First-principles data

r2SCAN+rVV10 predicts that pseudomorphic Ru on monolayer h-BN (remark: this method missed its lab check on wetting) has a formation energy per atom of monolayer 1 relative to the unstrained bulk metal (negative = wetting) of 2.37 eV, a layer 2 addition energy per atom, relative to the equilibrium bulk metal of 0.21 eV, a layer 3 addition energy per atom, relative to the equilibrium bulk metal of 0.41 eV, a change in surface energy on adding the first monolayer, relative to the bulk metal of 7.03 J/m2 and a cohesive energy per atom of the first monolayer on the substrate, including film–substrate bonding, vs. free atoms (positive = bound) of 4.30 eV.

r2SCAN + Landauer transport gives Mn at the Σ5 (310)[001] symmetric tilt grain boundary in bcc Mo (substituting for Mo, 1.27 solute atoms per nm²) (remark: this method missed its lab check on pure metals' clean boundaries; the functionals differ widely on the added resistance; what a magnetic solute adds depends strongly on the functional; the functionals differ on the solute's moment; may not be converged) a solute contribution to the specific grain boundary resistance of 0.091 fΩ m², an areal resistance of 0.759 fΩ m², a mean electron reflection probability of 48.2 % and a Landauer–Büttiker conductance per unit area of 0.6352 ×10¹⁵ S/m².